With r²SCAN, we obtain for V_O near the HfSiO4/Si(001) interface (7.1 Å into the amorphous HfSiO4 from interface 1, the upper (001) face of Si against HfSiO4, total charge 0, reaction: the O vacancy + H2 → 2 H on its cations) (remark: one path at one site in one model; not checked against measurements) an energy of the initial state relative to the neutral site alone and H2 in the gas of -0.23 eV, an energy of the transition state relative to the neutral site alone and H2 in the gas of 0.41 eV and an energy of the final state relative to the neutral site alone and H2 in the gas of -0.73 eV.